At the DFT-HSE06 level, t-Hf$_{0.5}$Zr$_{0.5}$O$_2$ (space group P42/nmc) co-doped with 6.25% Gd and 3.12% Ge on cation sites plus 1.56% compensating V_O per O site (stress-free, one quasi-random Zr15Hf14Gd2GeO63 cell) (remark: the same calculation in r2SCAN+rVV10 missed its lab check) shows a mean static relative permittivity at constant strain of 36.5, a lowest principal low-frequency permittivity at constant strain, electronic plus ionic of 20.6, an intermediate principal value of the clamped static dielectric tensor of 43.5 and a largest principal static dielectric constant at fixed strain of 45.3.
At the DFT-PBEsol level, a monoclinic (P21/c) HfO$_2$ supercell with 6.25 La atoms per 100 cation sites and 1.56 compensating vacancies per 100 O sites, with the dopants filling consecutive cation planes stacked along [001] of the polar phase (stress-free, Hf30La2O63 cell) shows a mean static relative permittivity at constant strain of 18.8, a lowest principal low-frequency permittivity at constant strain, electronic plus ionic of 15.7, an intermediate principal value of the clamped static dielectric tensor of 19.4 and a largest principal static dielectric constant at fixed strain of 21.2.
At the DFT-PBEsol level, perovskite BaTiO$_3$ with 1 Y substituting for Ti and 1 H interstitial per 8 formula units (lowest arrangement found, stress-free, space group P1, pseudocubic axes a ≤ b ≤ c, single domain at 0 K and fixed strain) (remark: the same calculation in r2SCAN+rVV10 missed its lab check; the cell is polar, so this may be a frozen ferroelectric's response) shows a Tr(ε$_{static}$)/3 of 38.8, a static dielectric tensor component ε$_{aa}$ of 54.1, a static dielectric constant along b of 37.0 and a static permittivity parallel to the c axis of 25.2.
At the DFT (LDA) level, the 8-formula-unit BaZrO$_3$ perovskite supercell with 1 In substituted for Zr and 1 F for O (lowest arrangement found, stress-free, space group Pm, pseudocubic axes a ≤ b ≤ c, single domain at 0 K and fixed strain) (remark: the same calculation in r2SCAN+rVV10 missed its lab check; the cell is polar, so this may be a frozen ferroelectric's response) shows a Tr(ε$_{static}$)/3 of 40.6, a static dielectric tensor component ε$_{aa}$ of 39.1, a static dielectric constant along b of 45.9 and a static permittivity parallel to the c axis of 37.0.
At the DFT (LDA) level, perovskite BaZrO$_3$ with 2 Zr replaced by Sn in a supercell of 8 formula units (one quasi-random cell, stress-free, space group Cmcm, pseudocubic axes a ≤ b ≤ c, single domain at 0 K and fixed strain) (remark: the same calculation in r2SCAN+rVV10 missed its lab check) shows a Tr(ε$_{static}$)/3 of 36.8, a static dielectric tensor component ε$_{aa}$ of 35.1, a static dielectric constant along b of 35.1 and a static permittivity parallel to the c axis of 40.2.
According to DFT-PBEsol, perovskite SrTiO3 with 2 Bi for Sr and 2 Sc for Ti in 8 formula units (one quasi-random cell, stress-free, space group Cc, pseudocubic axes a ≤ b ≤ c, single domain at 0 K and fixed strain) (remark: the same calculation in r2SCAN+rVV10 missed its lab check; the cell is polar, so this may be a frozen ferroelectric's response; omits the quantum motion that keeps real SrTiO3 non-polar) has a Tr(ε$_{static}$)/3 of 56.6, a static dielectric tensor component ε$_{aa}$ of 83.3, a static dielectric constant along b of 43.2 and a static permittivity parallel to the c axis of 43.2.
According to r²SCAN+rVV10, Ho-substituted m-phase HfO$_2$ (P21/c) with a Ho cation fraction of 6.25% and a compensating O-vacancy fraction of 1.56% (stress-free, one quasi-random Hf30Ho2O63 cell) has a mean static relative permittivity at constant strain of 17.0, a lowest principal low-frequency permittivity at constant strain, electronic plus ionic of 14.3, an intermediate principal value of the clamped static dielectric tensor of 17.5 and a largest principal static dielectric constant at fixed strain of 19.1.
According to DFT-PBEsol, a SrTiO$_3$–BaZrO$_3$ perovskite superlattice with (111) orientation (1 and 1 cation planes in turn, stress-free, space group P1, pseudocubic axes a ≤ b ≤ c, single domain at 0 K and fixed strain) (remark: the same calculation in r2SCAN+rVV10 missed its lab check; a very soft mode makes the permittivity uncertain normal to the layers; its symmetry isn't settled; omits the quantum motion that keeps real SrTiO3 non-polar) has a Tr(ε$_{static}$)/3 of 172, a static dielectric constant along the stacking direction of 160, a static dielectric tensor component ε$_{aa}$ of 179, a static dielectric constant along b of 246 and a static permittivity parallel to the c axis of 89.8.
According to DFT (LDA), a (001) TiO$_2$/HfO$_2$ SL (anatase) (2 and 1 cation planes in turn, stress-free, space group C2/c, the ideal anatase cell's axes a ≤ b, single domain at 0 K and fixed strain) (remark: the same calculation in r2SCAN+rVV10 missed its lab check) has a Tr(ε$_{static}$)/3 of 40.7, a static dielectric constant along the stacking direction of 20.0, a static dielectric tensor component ε$_{aa}$ of 51.0, a static dielectric constant along b of 51.0 and a static permittivity parallel to the c axis of 20.1.
According to DFT-PBEsol, a BaTiO$_3$–CaTiO$_3$ perovskite superlattice with (110) orientation (1 and 1 cation planes in turn, stress-free, space group Amm2, pseudocubic axes a ≤ b, single domain at 0 K and fixed strain) (remark: the same calculation in r2SCAN+rVV10 missed its lab check; functionals give different forms of the perovskite cell; the cell is polar, so this may be a frozen ferroelectric's response) has a Tr(ε$_{static}$)/3 of 37.7, a static dielectric constant along the stacking direction of 33.3, a static dielectric tensor component ε$_{aa}$ of 46.5, a static dielectric constant along b of 17.0 and a static permittivity parallel to the c axis of 49.6.
At the r²SCAN+rVV10 level, m-Hf$_{0.5}$Zr$_{0.5}$O$_2$ (space group P21/c) with substitutional Al at 3.12% of cation sites and H at 1.56% of anion sites (stress-free, one quasi-random Zr16Hf15AlO63H cell) shows a mean static relative permittivity at constant strain of 18.1, a lowest principal low-frequency permittivity at constant strain, electronic plus ionic of 14.9, an intermediate principal value of the clamped static dielectric tensor of 19.0 and a largest principal static dielectric constant at fixed strain of 20.4.
At the r²SCAN+rVV10 level, Pr-substituted m-phase HfO$_2$ (P21/c) with a Pr cation fraction of 18.8% and a compensating O-vacancy fraction of 4.69% (stress-free, one quasi-random Hf26Pr6O61 cell) shows a mean static relative permittivity at constant strain of 18.6, a lowest principal low-frequency permittivity at constant strain, electronic plus ionic of 16.4, an intermediate principal value of the clamped static dielectric tensor of 18.7 and a largest principal static dielectric constant at fixed strain of 20.7.
According to r²SCAN+rVV10 with PBEsol's Born charges and ε∞, the 8-formula-unit BaZrO$_3$ perovskite supercell with 1 Nb substituted for Zr and 1 N for O (lowest arrangement found, stress-free, space group P4, pseudocubic axes a ≤ b ≤ c, single domain at 0 K and fixed strain) (remark: this method missed its lab check) has a Tr(ε$_{static}$)/3 of 54.1, a static dielectric tensor component ε$_{aa}$ of 58.3, a static dielectric constant along b of 58.3 and a static permittivity parallel to the c axis of 45.6.
At the DFT (LDA) level, a superlattice built from repeated rutile TiO$_2$/GeO$_2$ (101) bilayers (1 and 3 cation planes in turn, stress-free, space group P21/c, the ideal rutile cell's axes, single domain at 0 K and fixed strain) (remark: the same calculation in r2SCAN+rVV10 missed its lab check; undoped rutile TiO2 comes out much too soft) shows a Tr(ε$_{static}$)/3 of 77.7, a static dielectric constant along the stacking direction of 18.8, a static dielectric tensor component ε$_{aa}$ of 92.4, a static dielectric constant along b of 108 and a static permittivity parallel to the c axis of 33.0.
According to DFT (LDA), the 8-formula-unit BaZrO$_3$ perovskite supercell with 1 Sc substituted for Zr and 1 F for O (lowest arrangement found, stress-free, space group Pm, pseudocubic axes a ≤ b ≤ c, single domain at 0 K and fixed strain) (remark: the same calculation in r2SCAN+rVV10 missed its lab check; the cell is polar, so this may be a frozen ferroelectric's response) has a Tr(ε$_{static}$)/3 of 43.1, a static dielectric tensor component ε$_{aa}$ of 43.1, a static dielectric constant along b of 45.7 and a static permittivity parallel to the c axis of 40.5.
At the DFT-HSE06 level, HfO$_2$ in the polar orthorhombic Pca2_1 structure with S substituted on 1.56% of the anion sites (stress-free, Hf32O63S cell) shows a mean static relative permittivity at constant strain of 21.3, a long-axis (a) static dielectric constant, strain-clamped of 18.9, a static dielectric constant along b at fixed strain of 23.1 and a static dielectric constant along the polar c axis at fixed strain of 22.0.
According to DFT-PBEsol, Hf$_{0.5}$Zr$_{0.5}$O$_2$ in the polar orthorhombic Pca2_1 structure with La replacing 12.5% and Ti replacing 6.25% of the cations, charge-balanced by vacancies on 3.12% of the O sites (stress-free, one quasi-random Hf13Zr13La4Ti2O62 cell) has a mean static relative permittivity at constant strain of 27.3, a long-axis (a) static dielectric constant, strain-clamped of 23.5, a static dielectric constant along b at fixed strain of 27.0 and a static dielectric constant along the polar c axis at fixed strain of 31.3.
According to r²SCAN+rVV10 with PBEsol's Born charges and ε∞, (Bi, Li) co-doped SrHfO$_3$ perovskite (1 Bi and 1 Li on Sr sites per 8 f.u.) (lowest arrangement found, stress-free, space group Pm, pseudocubic axes a ≤ b ≤ c, single domain at 0 K and fixed strain) (remark: this method missed its lab check; a very soft mode makes the permittivity uncertain along one axis; the cell is polar, so this may be a frozen ferroelectric's response) has a Tr(ε$_{static}$)/3 of 42.9, a static dielectric tensor component ε$_{aa}$ of 34.9, a static dielectric constant along b of 25.7 and a static permittivity parallel to the c axis of 68.1.
According to r²SCAN+rVV10, tetragonal (P42/nmc) Hf0.5Zr0.5O2 with La on 3.12% of the cation sites and P on 3.12% of the cation sites (stress-free, one quasi-random Hf15Zr15LaPO64 cell) (remark: this method missed its lab check; the tetragonal cell is distorted, and is tetragonal only on average; linear only in small fields) has a mean static relative permittivity at constant strain of 42.5, a lowest principal low-frequency permittivity at constant strain, electronic plus ionic of 22.1, an intermediate principal value of the clamped static dielectric tensor of 47.7 and a largest principal static dielectric constant at fixed strain of 57.5.
At the r²SCAN+rVV10 level, HfO$_2$ in the tetragonal P42/nmc phase with 6.25% lanthanum and 6.25% vanadium substitution on the cation sublattice (stress-free, one quasi-random Hf28La2V2O64 cell) (remark: this method missed its lab check; the tetragonal cell is distorted, and is tetragonal only on average; the cell is held, and may deform if free; linear only in small fields) shows a mean static relative permittivity at constant strain of 37.9, a lowest principal low-frequency permittivity at constant strain, electronic plus ionic of 22.5, an intermediate principal value of the clamped static dielectric tensor of 42.4 and a largest principal static dielectric constant at fixed strain of 48.7.
At the DFT-PBEsol level, a (001) TiO$_2$/ZrO$_2$ SL (anatase) (5 and 1 cation planes in turn, stress-free, space group C2, the ideal anatase cell's axes a ≤ b, single domain at 0 K and fixed strain) (remark: the same calculation in r2SCAN+rVV10 missed its lab check; functionals disagree on whether it's polar; the cell is polar, so this may be a frozen ferroelectric's response) shows a Tr(ε$_{static}$)/3 of 58.1, a static dielectric constant along the stacking direction of 26.2, a static dielectric tensor component ε$_{aa}$ of 74.0, a static dielectric constant along b of 74.0 and a static permittivity parallel to the c axis of 26.2.
According to DFT-r2SCAN, tetragonal (P42/nmc) HfO2 with Tm on 6.25% of the cation sites and compensating vacancies on 1.56% of the O sites (stress-free, one quasi-random Hf30Tm2O63 cell) (remark: the same calculation in r2SCAN+rVV10 missed its lab check; the tetragonal cell is distorted, and is tetragonal only on average; linear only in small fields; functionals disagree widely) has a mean static relative permittivity at constant strain of 38.7, a lowest principal low-frequency permittivity at constant strain, electronic plus ionic of 20.3, an intermediate principal value of the clamped static dielectric tensor of 39.3 and a largest principal static dielectric constant at fixed strain of 56.6.
At the DFT-r2SCAN level, the P21/c monoclinic phase of Hf$_{0.5}$Zr$_{0.5}$O$_2$ with La dopants on 9.38% of cation sites and V co-dopants on 9.38% (stress-free, one quasi-random Hf13Zr13La3V3O64 cell) shows a mean static relative permittivity at constant strain of 24.4, a lowest principal low-frequency permittivity at constant strain, electronic plus ionic of 19.1, an intermediate principal value of the clamped static dielectric tensor of 25.6 and a largest principal static dielectric constant at fixed strain of 28.4.
According to DFT (LDA), polar orthorhombic (Pca21) ZrO2 with Ce on 12.5% of the cation sites, with the dopants filling adjacent cation planes in turn, normal to the polar phase's a axis (stress-free, Zr28Ce4O64 cell) has a mean static relative permittivity at constant strain of 27.5, a long-axis (a) static dielectric constant, strain-clamped of 23.1, a static dielectric constant along b at fixed strain of 28.8 and a static dielectric constant along the polar c axis at fixed strain of 30.7.
According to DFT (LDA), a CaTiO$_3$–CaHfO$_3$ perovskite superlattice with (111) orientation (1 and 1 cation planes in turn, stress-free, space group P21/c, pseudocubic axes a ≤ b ≤ c, single domain at 0 K and fixed strain) (remark: the same calculation in r2SCAN+rVV10 missed its lab check; r2SCAN+rVV10 overestimates undoped CaTiO3's permittivity) has a Tr(ε$_{static}$)/3 of 43.5, a static dielectric constant along the stacking direction of 44.0, a static dielectric tensor component ε$_{aa}$ of 48.5, a static dielectric constant along b of 41.0 and a static permittivity parallel to the c axis of 41.0.
According to DFT-HSE06, polar o-ZrO$_2$ co-doped on the cation sublattice with Sr (6.25%) and Nb (12.5%) (stress-free, one quasi-random Zr26Nb4Sr2O64 cell) has a mean static relative permittivity at constant strain of 31.2, a long-axis (a) static dielectric constant, strain-clamped of 22.8, a static dielectric constant along b at fixed strain of 35.5 and a static dielectric constant along the polar c axis at fixed strain of 35.4.
At the DFT-r2SCAN level, the tetragonal P42/nmc phase of ZrO$_2$ with Sr on 3.12% of the cation sublattice, 1.56% of O sites vacant for charge compensation and a further 1.56% vacant without compensation (stress-free, one quasi-random Zr31SrO62 cell) (remark: the same calculation in r2SCAN+rVV10 missed its lab check) shows a mean static relative permittivity at constant strain of 58.6, a lowest principal low-frequency permittivity at constant strain, electronic plus ionic of 21.4, an intermediate principal value of the clamped static dielectric tensor of 73.2 and a largest principal static dielectric constant at fixed strain of 81.1.
At the DFT (LDA) level, perovskite SrHfO$_3$ with 1 Sr replaced by Zn in a supercell of 8 formula units (stress-free, space group Pm, pseudocubic axes a ≤ b ≤ c, single domain at 0 K and fixed strain) (remark: the same calculation in r2SCAN+rVV10 missed its lab check) shows a Tr(ε$_{static}$)/3 of 25.1, a static dielectric tensor component ε$_{aa}$ of 25.1, a static dielectric constant along b of 25.3 and a static permittivity parallel to the c axis of 24.9.
At the DFT (LDA) level, polar orthorhombic (Pca21) Hf0.5Zr0.5O2 with Sr on 3.12% of the cation sites, compensating vacancies on 1.56% of the O sites and uncompensated vacancies on 3.12% of the O sites (stress-free, one quasi-random Zr16Hf15SrO61 cell) (remark: not checked against measurements) shows a mean static relative permittivity at constant strain of 24.1, a mean optical dielectric constant of 5.85, a long-axis (a) static dielectric constant, strain-clamped of 21.5, a static dielectric constant along b at fixed strain of 25.7 and a static dielectric constant along the polar c axis at fixed strain of 25.2.
At the r²SCAN+rVV10 with PBEsol's Born charges and ε∞ level, B1 SrO with 1 substitutional Be on the Sr sublattice per 16-formula-unit supercell (stress-free, space group R3m, pseudocubic axes a ≤ b ≤ c, single domain at 0 K and fixed strain) (remark: this method missed its lab check) shows a Tr(ε$_{static}$)/3 of 15.5, a static dielectric tensor component ε$_{aa}$ of 15.5, a static dielectric constant along b of 15.5 and a static permittivity parallel to the c axis of 15.5.
At the r²SCAN+rVV10 with PBEsol's Born charges and ε∞ level, rock-salt MgO with 1 B for Mg and 1 N for O in 16 formula units (lowest arrangement found, stress-free, space group Cm, pseudocubic axes a ≤ b ≤ c, single domain at 0 K and fixed strain) (remark: this method missed its lab check; r2SCAN+rVV10 misses the rise in permittivity seen in real (Be,Mg)O films) shows a Tr(ε$_{static}$)/3 of 9.85, a static dielectric tensor component ε$_{aa}$ of 9.59, a static dielectric constant along b of 9.99 and a static permittivity parallel to the c axis of 9.99.
According to DFT (LDA), monoclinic (P21/c) Hf$_{0.5}$Zr$_{0.5}$O$_2$ with Al on 3.12% and Gd on 3.12% of cation sites and compensating vacancies on 1.56% of O sites (stress-free, one quasi-random Hf15Zr15AlGdO63 cell) has a mean static relative permittivity at constant strain of 18.5, a lowest principal low-frequency permittivity at constant strain, electronic plus ionic of 15.6, an intermediate principal value of the clamped static dielectric tensor of 19.5 and a largest principal static dielectric constant at fixed strain of 20.6.